{"formula": "bare W(110)", "case": "Mo(C6H6)2 adsorbed on a full inhibitor layer of butanethiol (bound by BuSH → C4H9* + S* + ½ H2; 2.7 per nm²), less one molecule per cell,, 1.48 nm² cell", "xc": "transition-state theory on r2SCAN+rVV10", "remark": "not checked against measurements; a structure isn't fully relaxed; the inhibitors move aside, over an unknown barrier; with estimated vibrations", "molecular desorption activation energy from the local Arrhenius slope at 250 °C [eV]": 2.88, "log10 of the attempt frequency for molecular desorption in s⁻¹ at 250 °C": 17.6, "common logarithm of k_des in s⁻¹ for the molecularly adsorbed species leaving intact at 150 °C": -16.8, "common logarithm of k_des in s⁻¹ for the molecularly adsorbed species leaving intact at 250 °C": -10.2, "common logarithm of k_des in s⁻¹ for the molecularly adsorbed species leaving intact at 350 °C": -5.8}
{"formula": "a-SiO2 with an OH site density of 4.1 sites/nm²", "case": "Mo(CO)6 adsorbed on a full inhibitor layer of butylphosphonic acid (bound by BuPO3H2 + OH* → PC4H10O3* + H2O; 3.4 per nm²), less one molecule per cell,, 1.45 nm² periodic slab model", "xc": "transition-state theory on HSE06-D3(BJ)//r2SCAN+rVV10", "remark": "not checked against measurements; one patch of a glass that a learned potential made; the slab has a lower form; with estimated vibrations", "molecular desorption activation energy from the local Arrhenius slope at 250 °C [eV]": 0.79, "common logarithm of k_des in s⁻¹ for the molecularly adsorbed species leaving intact at 150 °C": 7.0, "common logarithm of k_des in s⁻¹ for the molecularly adsorbed species leaving intact at 250 °C": 8.8, "common logarithm of k_des in s⁻¹ for the molecularly adsorbed species leaving intact at 350 °C": 10.0}
{"formula": "bare Mo(110) surface", "case": "MoO2Cl2 adsorbed on a full inhibitor layer of butyl(dimethylamino)dimethylsilane (bound by SiMe2(nBu)(NMe2) → SiC8H20N* + ½ H2; 2.0 per nm²), 1.54 nm² periodic slab model", "xc": "transition-state theory on optB88-vdW//r2SCAN+rVV10", "remark": "not checked against measurements; the adsorbed precursor is ionized, so this holds only at about one per cell; with estimated vibrations", "molecular desorption activation energy from the local Arrhenius slope at 400 °C [eV]": 1.06, "common logarithm of k_des in s⁻¹ for the molecularly adsorbed species leaving intact at 250 °C": 6.2, "common logarithm of k_des in s⁻¹ for the molecularly adsorbed species leaving intact at 400 °C": 8.5, "common logarithm of k_des in s⁻¹ for the molecularly adsorbed species leaving intact at 550 °C": 9.9}
{"formula": "a-Si3N4 with 4.3 NH2/nm² and 4.3 NH/nm²", "case": "MoCl5 adsorbed on a full inhibitor layer of pinacolborane (bound by HBpin + H* → BC6H12O2* + H2; 1.7 per nm²), less one molecule per cell,, 1.16 nm² periodic slab model", "xc": "transition-state theory on r2SCAN+rVV10", "remark": "not checked against measurements; one patch of a glass that a learned potential made; the slab has a lower form; with estimated vibrations", "molecular desorption activation energy from the local Arrhenius slope at 400 °C [eV]": 1.56, "log10 of the attempt frequency for molecular desorption in s⁻¹ at 400 °C": 19.7, "common logarithm of k_des in s⁻¹ for the molecularly adsorbed species leaving intact at 250 °C": 4.6, "common logarithm of k_des in s⁻¹ for the molecularly adsorbed species leaving intact at 400 °C": 8.0, "common logarithm of k_des in s⁻¹ for the molecularly adsorbed species leaving intact at 550 °C": 10.1}
{"formula": "bare Ru(0001) surface", "case": "(cyclopentadienyl)tris(dimethylamido)hafnium adsorbed on a full inhibitor layer of butylamine (bound by BuNH2 → C4H10N* + ½ H2; 2.5 per nm²), 1.57 nm² periodic slab model", "xc": "transition-state theory on optB88-vdW//r2SCAN+rVV10", "remark": "not checked against measurements; with estimated vibrations", "molecular desorption activation energy from the local Arrhenius slope at 250 °C [eV]": 0.98, "common logarithm of k_des in s⁻¹ for the molecularly adsorbed species leaving intact at 150 °C": 7.4, "common logarithm of k_des in s⁻¹ for the molecularly adsorbed species leaving intact at 250 °C": 9.7, "common logarithm of k_des in s⁻¹ for the molecularly adsorbed species leaving intact at 350 °C": 11.2}
{"formula": "a-Al2O3 with an OH site density of 7.2 sites/nm²", "case": "bis(tert-butylimido)bis(dimethylamido)molybdenum adsorbed on a full inhibitor layer of aniline (bound by aniline + OH* → C6H6N* + H2O; 4.5 per nm²), less one molecule per cell,, 1.11 nm² periodic slab model", "xc": "transition-state theory on HSE06-D3(BJ)//r2SCAN+rVV10", "remark": "not checked against measurements; crowded by its periodic images; one patch of a glass that a learned potential made; the slab has a lower form; with estimated vibrations", "molecular desorption activation energy from the local Arrhenius slope at 250 °C [eV]": 0.80, "common logarithm of k_des in s⁻¹ for the molecularly adsorbed species leaving intact at 150 °C": 10.1, "common logarithm of k_des in s⁻¹ for the molecularly adsorbed species leaving intact at 250 °C": 12.0}
{"formula": "a-HfO2 with an OH site density of 6.7 sites/nm²", "case": "(benzene)(1,3-cyclohexadiene)ruthenium adsorbed, 1.19 nm² periodic slab model", "xc": "transition-state theory on optB88-vdW//r2SCAN+rVV10", "remark": "not checked against measurements; one patch of a glass that a learned potential made", "molecular desorption activation energy from the local Arrhenius slope at 250 °C [eV]": 1.23, "common logarithm of k_des in s⁻¹ for the molecularly adsorbed species leaving intact at 150 °C": 3.0, "common logarithm of k_des in s⁻¹ for the molecularly adsorbed species leaving intact at 250 °C": 5.9, "common logarithm of k_des in s⁻¹ for the molecularly adsorbed species leaving intact at 350 °C": 7.7, "common logarithm of k_des in s⁻¹ for the molecularly adsorbed species leaving intact at 450 °C": 9.1}